| formula | space group | method | result |
|---|---|---|---|
| orthorhombic Pd5AuIn2 | Pbam, orthorhombic | r2SCAN | (ρλ)_max (worst transport axis) 18.4 ×10⁻¹⁶ Ω m² |
| tetragonal Ru2AgZn9 | P4/mmm, tetragonal | r2SCAN | unscreened intraband plasma energy 4.24 eV; lowest bare plasma energy over all polarisations 3.38 eV; lowest plasmon energy ħω_pl 14.43 eV; −ε′/ε″ (633 nm) 0.24; αs (opaque sample) 40 %; visible light transmittance of a 10 nm film 23 % |
| C8H20AgBiI5N | P-1 | r²SCAN+rVV10 shifted to the HSE06 gap | absorption threshold for vertical transitions at α = 1 μm⁻¹ 3.54 eV; calculated offset of the absorption onset above the band gap 0.05 eV; absorption threshold for vertical transitions at α = 10 μm⁻¹ 3.63 eV; α_direct at λ = 589 nm 0.00 per μm; ideal solar cell efficiency for a 0.5 μm thick absorber with direct absorption only 1.1 % |
| tetragonal LiCa2NpN4 | I4/mmm, tetragonal | r2SCAN | in-plane electron effective mass m*ab 7.4 m_0; electron effective mass along the c axis 5.2 m_0 |
| HfTiC | C2/m | r2SCAN | volume 15.0 Å³ per atom |
| monoclinic Ag2HgSiTe3Se | Cm, monoclinic | r²SCAN+rVV10 | ratio of bulk modulus to shear modulus 3.37; vl 2.89 km s⁻¹; vt 1.33 km s⁻¹; Debye-averaged speed of sound 1.50 km s⁻¹; Debye characteristic temperature 145 K; κ_min 0.32 W/(m K) |
| Fe9Ir3B4 | Pm | r2SCAN | N_3d(EF) of Fe in states/(eV·Fe atom) 0.59; N_5d(EF) of Ir in states/(eV·Ir atom) 0.47; N_2p(EF) of B in states/(eV·B atom) 0.13 |
| C10H7N5O2 | Cc | r²SCAN+rVV10 | density of states effective mass for electrons 11 m_0; effective conduction band density of states (300 K) 8.9e+20 cm^-3; CB1–CB2 separation 0.00 eV; hole effective mass mh* 6.3 m_0; density of states effective mass of holes 9.0 m_0; effective density of states at the valence band edge at 300 K 6.8e+20 cm^-3 |
| monoclinic Ba2Al2Ge3 | C2/m, monoclinic | r2SCAN | small-sphere absorption in water over the 400–700 nm range 10 μm²/μm³; small-sphere absorption in water over the 700–1350 nm range 4.2 μm²/μm³ |
| orthorhombic TiIr6Zn5 | Cmmm, orthorhombic | r2SCAN | free-carrier plasma frequency 5.75 eV; root mean square (RMS) electron velocity on the Fermi surface 6.85 ×10⁵ m/s; product of resistivity and mean free path 10.7 ×10⁻¹⁶ Ω m²; plasma frequency along the direction where it is lowest 5.47 eV; largest intraband plasma frequency 6.26 eV; product of resistivity and electron mean free path along the most favourable axis 9.46 ×10⁻¹⁶ Ω m² |
| Sc2HfGa2 | P4/mbm | r2SCAN | elastic constant C11 177 GPa; elastic constant C12 50.1 GPa; elastic constant C13 74.4 GPa; elastic constant C33 109 GPa; elastic constant C44 77.9 GPa; elastic constant C66 63.0 GPa |
| monoclinic Y4GaTe2S | P2/m, monoclinic | r²SCAN+rVV10 | interband part of Im ε(ω) at a photon energy of 3 eV 6.6; interband part of Im ε(ω) at a photon energy of 5 eV 8.4 |